Formula  Space group  Case  Functional  Remark  Result  lab value
InP  F-43m  interstitial Ni at the P core of the 30° Shockley partial, Burgers vector 1/6⟨112⟩, line along ⟨110⟩, glide plane (111), core structure: glide set, with its core atoms paired along the line, one defect per 16.7 Å of line  r2SCAN meta-GGA  not checked against measurements  (+1/0) transition level above the bulk valence band maximum for the defect in bulk material 0.49 eV  -
0.25 ML O(fcc)/Ir(111)-(2×2)  -  O atom (bonded to C; O-C 1.18 Å; one of 2 alike) of intact adsorbed dicobalt hexacarbonyl tert-butylacetylene, θ = 0.98 nm⁻²  PBEsol ΔSCF on r²SCAN+rVV10 geometries  its lab check passed, but had no case like this; at best metastable, as a reacted form is lower  O 1s binding energy (referenced to the Fermi level, calibrated to one measured line) 531.19 eV  -
beta-Si3N4  -  rhodium interstitial defect, charge +1, spin 1, about S6 symmetry, nucleus: N with 3 Si at 1.76 Å and 1 Rh at 2.46 Å, 2.46 Å from the atom with the most spin, mean of 6 alike  r²SCAN on HSE06 geometries  -  quadrupolar coupling constant C_Q for nitrogen-14 -1.35 MHz; N↑ − N↓ in the atom's Voronoi cell 0.065 electrons  -
aminated m-HfO2(001) (3.8 bridging NH2/nm², 3.8 bridging OH/nm²)  -  etch step *Hf + *OH + HF(g) + H2O(g) → *Hf-F + H2O(g) + H2O(g) (HF turning OH into H2O, with H2O as the proton's relay), lateral cell area of 1.06 nm²  HSE06-D3(BJ)//r²SCAN+rVV10  not checked against measurements; a barrierless path may exist; a higher saddle may lie on the way; other bonds change too; the path doesn't form the gaseous product; the surface is metastable, as it has a lower form  overall barrier including desorption (largest rise from any state to a later one) 1.55 eV  -
complex formation equilibrium C3H4N2 + [Fe(C3H4N2)(H2O)5]²⁺ ⇌ [Fe(C3H4N2)2(H2O)4]²⁺ + H2O in aqueous medium  -  ligand, in any protonation state: imidazole  ωB97M-V/SMD//B3LYP-D4 with 12 explicit outer waters  this method missed its lab check; the method's mean absolute error on like measurements is 2.5 log units  common logarithm of the equilibrium binding constant at 25 °C 2.0; standard-state reaction Gibbs free energy (25 °C) -11.2 kJ/mol  -
wurtzite AlN  P63mc  vacancy of Al next to a vacancy of N, net spin 0 μB at charge 0 and 1 μB at charge -1  HISS  a lower electronic state was found; such values missed their lab check  PL FWHM (0 K, electron capture, initial charge 0) 0.57 eV; spectral width of the emission at T = 0 K (h⁺ capture, initial q = -1) 0.56 eV  -
2H-MoSe2  -  palladium interstitial defect  DD-RSH-CAM  this charge state isn't settled  shortest Pd–Se bond length, q = +1 2.33 Å  -
H interstitial near the Si2N2O–Si(001) interface  -  interface 2, 1.3 Å deep in Si, 2 bonded Si neighbours when charged +1, 1 when charged -1  r2SCAN meta-GGA  one site in one model; a metastable level in HSE06; the same calculation in HSE06 missed its lab check  +1/0 trap level above the silicon valence band edge 0.59 eV; 0/-1 trap level above the silicon valence band edge 0.29 eV  -
hydroxyl-covered anatase TiO2(001) with a terminal OH density of 4.7 × 10¹⁴ cm⁻²  -  C atom (in C7H20NSi, which has no bond to the surface; bonded to 3 H and C; 4.3 Å above the adsorbate-free surface's top heavy atom) of reacted SiMe3(NEt2) (turned into C7H20NSi (with H from the slab, with no bond to the surface)), θ = 0.78 nm⁻²  r²SCAN ΔSCF on r²SCAN+rVV10 geometries  not checked against measurements; the real surface's full reconstruction is left out; other products may be lower  core-level C 1s binding-energy shift (relative to C bonded to 3 H and C in gaseous SiMe3(NEt2)) 1.47 eV; initial-state part of the C 1s shift (relative to C bonded to 3 H and C in gaseous SiMe3(NEt2)) 2.17 eV; final-state (screening) part of the C 1s shift (relative to C bonded to 3 H and C in gaseous SiMe3(NEt2)) -0.70 eV  -
amorphous ternary oxide containing indium and zinc in a mole ratio of 5 to 1  -  O atom (bonded to 3 In; 2.99 Å from the defect) at interstitial H (charge -1; as a hydroxyl; nearest metals In at 2.7 Å, In at 2.7 Å, In at 2.9 Å, In at 3.3 Å and In at 3.3 Å)  HSE06 on r²SCAN geometries  such values missed their lab check; a learned potential made the glass; metals trap two of the electrons, and in HSE06 such forms are almost never as stable as charge +1; includes a lasting rearrangement of the glass  ¹⁷O NMR quadrupolar coupling parameter C_Q 3.73 MHz  -
Mn replacing Si at the (131) twin boundary of C54-type TiSi2  -  1.37 solutes/nm², a < b < c setting  DFT-LDA  -  Mn solute magnetic moment 2.47 μB  -
gas-phase dissociative electron attachment e⁻ + La(SiMe3)Cl2 → LaCl2⁻ + SiMe3  -  -  PBE0-D3(BJ)//ωB97X-D3(BJ)  not checked against measurements  reaction threshold energy from thermochemistry at 0 K 1.14 eV  -
zircon (ZrSiO4)  -  phosphorus on the silicon site adjacent to a vacant oxygen site, charge 0, spin 1/2, about Cs symmetry, nucleus: Si with 4 O at 1.63 Å, 3.62 Å from the atom with the most spin  HSE06 hybrid DFT  the isotropic part lacks core polarization  smallest-magnitude principal value of the ²⁹Si hyperfine tensor -28.0 MHz; ²⁹Si hyperfine parameter A_2 (principal values ordered by magnitude) -28.1 MHz; ²⁹Si A-tensor eigenvalue of greatest magnitude -30.6 MHz  -
Al2O3-on-GaN heterostructure with (0001) substrate orientation  -  Al atom (bonded to 4 O at 1.74 to 1.80 Å; 2.5 Å from the defect's centre; 1.6 Å into the amorphous Al2O3 from the interface at the N face (000-1) of GaN) at an N vacancy (charge +3; 0.9 Å into the GaN from the interface at the N face (000-1) of GaN) in a stack  HSE06 ΔSCF  atoms' shifts narrowly missed their lab check; one small model of the interface; the glass has partly ordered; the frozen core made Al's shifts 12% off in test molecules  defect-induced shift in the Al 2p binding energy of the same atom 1.37 eV  -
O vacancy near the interface in Hf0.5Zr0.5O2/SiO2/Si(001)  -  0.6 Å into the amorphous SiO2 from interface 2, the first interface of SiO2 with Hf0.5Zr0.5O2, at a site bonded to 2 Si  TASK  one site in one model; one charge is only metastable; not converged with the cell's size; the same calculation in HSE06 missed its lab check  +2/0 trap level above the silicon valence band edge -0.29 eV  -
IrAl3  P63/mmc  Na3As-type structure  RPBE  -  a-axis lattice constant 4.319 Å; c-axis lattice parameter 7.830 Å  c = 7.756 Å (Na3As type)
ZnO  -  copper on the zinc site adjacent to sodium on the zinc site, charge 0, Cs symmetry, atom: the defect's Na, with 4 O as neighbours  r2SCAN meta-GGA  -  Einstein wavenumber ν̃_E in the stiffest direction with the remaining atoms held fixed 286 1/cm; Einstein-oscillator wavenumber ν̃_E for one atom vibrating along its second-stiffest axis in an otherwise rigid lattice 279 1/cm; Einstein wavenumber along the softest principal axis (all other atoms fixed) 266 1/cm  -
a-InGaZnO (In:Ga:Zn = 1:1:4)  -  In atom (with a share of the trapped electrons; neighbours O at 2.05, 2.13, 2.18 and 2.19 Å; nearest metal Zn at 2.84 Å; 6.68 Å from the defect) at interstitial H (charge -1; as a hydroxyl; nearest metals Zn at 2.5 Å, Zn at 2.5 Å, Zn at 2.5 Å, Zn at 2.8 Å and Ga at 3.2 Å)  r2SCAN meta-GGA  such values missed their lab check, which had only other elements; a learned potential made the glass; it may ionize in a larger cell; metals trap two of the electrons, and in HSE06 such forms are almost never as stable as charge +1  ¹¹⁵In quadrupole coupling C_Q (eQV_zz/h) 184 MHz; electric field gradient asymmetry parameter 0.29  -
Ta2C  P-3m1  chlorine interstitial defect, Cl kicks out one C and occupies its site, Cl2 partial pressure of 1 bar, neglecting compound formation  PBEsol on rescaled r²SCAN geometries  not checked against measurements; the lowest interstitial has a host atom off its site, which may take a high barrier to reach; in the undisturbed crystal it would dissolve less, bind to vacancies more strongly and perhaps move faster  log₁₀ c_eq (dissolved Cl atoms per host atom, T = 100 °C) -54.5; log₁₀ c_eq (dissolved Cl atoms per host atom, T = 400 °C) -32.2; log₁₀ c_eq (dissolved Cl atoms per host atom, T = 800 °C) -21.8  -
Os2Al3  I4/mmm  free-standing 2.2 nm thick (110) film, 10-monolayer film, J ∥ [1-1-1], 300 K  RPBE on rescaled r²SCAN geometries  not checked against measurements  ballistic conductance per width G/W at -0.2 eV relative to the Fermi level 11.2 G₀/nm; ballistic conductance per width G/W at -0.1 eV relative to the Fermi level 9.58 G₀/nm; ballistic conductance per width G/W at +0.1 eV relative to the Fermi level 7.56 G₀/nm; ballistic conductance per width G/W at +0.2 eV relative to the Fermi level 6.77 G₀/nm  -
aqueous-phase H2F3⁻ attack cleaving the B–O linkage of a BF2-OSi(OH)3 cluster representing borosilicate glass  -  plus 3 explicit H2O, etchant conc. 1 M, proceeding associatively  r²SCAN-D4/SMD//B3LYP-D4  this method missed its lab check  effective activation Gibbs energy at 25 °C (maximum rise above the lowest preceding minimum, reactants and off-path minima included) 94.4 kJ/mol; lg(k/s⁻¹) per bond from Eyring theory at 25 °C and c(etchant) = 1 mol/L -3.7  -
N dangling bond (backed by three Si) with S in place of the N near the interface of Si3N4 on Si(111)  -  5.1 Å into the a-Si3N4 from interface 1  r2SCAN meta-GGA  one site in one model; not checked against measurements  passivation reaction energy (negative if exothermic) exchanging atoms with orthorhombic S8 and N2 molecules (Fermi level at mid-gap of Si) 1.11 eV  -
polar orthorhombic (Pca21) ZrO2 with Ge on 3.12% of the cation sites and Sn on 3.12% of the cation sites  -  stress-free, single Zr30GeSnO64 special quasirandom structure, collective polarization reversal through the Pbcm intermediate with oxygen crossing the cation planes  r2SCAN meta-GGA  the same calculation in r2SCAN+rVV10 missed its lab check; real films switch at far lower fields  intrinsic coercive field for forward switching, from the steepest slope of the energy path 15.7 MV/cm; intrinsic switching field from the maximum slope of the energy path, backward 15.6 MV/cm  -
amorphous ternary oxide containing gallium and zinc in a mole ratio of 1 to 1  -  O atom (bonded to 2 Ga and 1 Zn; 2.98 Å from the defect) at an O vacancy (charge +2; the missing O was bonded to 1 Ga and 2 Zn; nearest metals Ga at 2.3 Å, Zn at 2.4 Å, Zn at 2.9 Å, Ga at 2.9 Å and Ga at 3.1 Å)  r2SCAN meta-GGA  not checked against measurements; a learned potential made the glass; without the cell's charged background, about 0.2 eV higher per unit of positive charge; with the core hole its sign may differ  initial-state O 1s core-level shift (CLS) from the mean O binding energy in the defect-free film 0.36 eV; initial-state ΔBE(O 1s) vs. the same atom without the defect 0.57 eV  -
HCOOH* → COOH* + H* on Ru(10-15) with 0.6 p-cymene molecules per nm² preadsorbed  -  1.69 nm² cell, cymene: p-cymene  RPBE//rev-vdW-DF2  the search may have missed a lower arrangement of the layer; any barrier to entering the layer is left out  apparent activation energy relative to the gas-phase reactant -0.14 eV  -
GaP  -  boron hopping between interstitial positions, path: the lowest for long-range travel, charge -1  r2SCAN meta-GGA  a rival form or path lies close; not checked against measurements  lowest principal value of the migration dipole tensor, P_saddle − ⟨P_ground⟩ with the ground state averaged over its orientations (positive when it dilates the lattice) -6.2 eV; middle principal value of the elastic dipole difference between the transition state and the orientational average of the ground state, positive for expansion -0.1 eV; maximum eigenvalue of the elastic dipole difference P_saddle − ⟨P_gs⟩, with ⟨ ⟩ the average over orientations (positive = expansive) 12.0 eV  -
lone Pt adatom on 3% biaxially compressed Cu(110)  -  -  r²SCAN+rVV10  this method missed its lab check on metal adatoms; one such structure, met by chance  E_ads relative to the isolated atom, incorporated or surface-restructured configuration -5.936 eV  -
gas-phase reaction SiCl3(CH2CH2CH3) + Si(OSiH3)3 → SiCl2(CH2CH2CH3) + SiCl(OSiH3)3  -  second reactant: a molecular model of an E′ centre, which is a threefold Si with an unpaired electron; surface modeled: silica  ωB97X-D3(BJ)  -  entropy of reaction at 298 K and 1 bar -0.2 J/(mol K)  -
zinc-blende ZnS  F-43m  W on Zn's site  r²SCAN with HSE06 band edges  spin-orbit coupling matters here, and is left out; less sure for a partly filled d or f shell; the host's gap may be too narrow  (1+/2+) double donor level above the valence band 1.59 eV; (1+/2+) double donor level below the conduction band 1.79 eV; (0/1+) donor level above the valence band 2.35 eV; (0/1+) donor level below the conduction band 1.03 eV  -
Ti-for-W substitution at the (103)[010] symmetric tilt grain boundary in WSi2 with the C11b structure  -  solute concentration at the boundary of 1 atom/1.00 nm²  DFT (PBEsol)  not checked against measurements  Rice-Wang embrittlement energy per solute atom, signed negative for embrittlers and positive for cohesion enhancers, solute at its lowest-energy site on either fracture surface -0.67 eV  -
an O vacancy in a stack of amorphous SiO2 between TiN(001) electrodes with 1.7 more O per nm²  -  6.2 Å from the electrode's outer plane at interface 2, in the amorphous SiO2, at a site bonded to 2 Si, 8.6×10¹³ per cm²  r2SCAN meta-GGA  one site in one model  defect charge state with E_F aligned to the electrode Fermi level 0.00 e; number of electrons transferred from the defect to the electrode (Bader) -0.01; shortest distance between Si atoms across the vacancy 2.45 Å  -
boron-doped amorphous silica (4 B per 15 Si, Si30B8O72 supercell)  -  one H2O molecule, site of lowest insertion energy in one supercell, nearest atom of the unperturbed glass 2.54 Å from its center, tightest contact H–O 2.02 Å  r²SCAN+rVV10  not checked against measurements; the glass is a bond-switching model  solution energy E_sol (gas-phase reference, negative = bound) -0.62 eV; zero-point correction to the dissolution energy 0.09 eV  -